With DFT-PBEsol, we obtain for AgAl2Co in P4/mmm, tetragonal a DOS within ~0.4 eV of E_F of 0.372 states/eV per atom, a spin polarization near the Fermi level of 2.51 % and a maximum site-projected spin moment of 0.543 Bohr magnetons.
Calculations on MoS3SeTi in P3m1, trigonal with GFN1-xTB (tight binding) (remark: doubtful: it relaxed to a cell whose proportions differ from the given one's by over 8%) yield a DOS within ~0.4 eV of E_F of 0.437 states/eV per atom.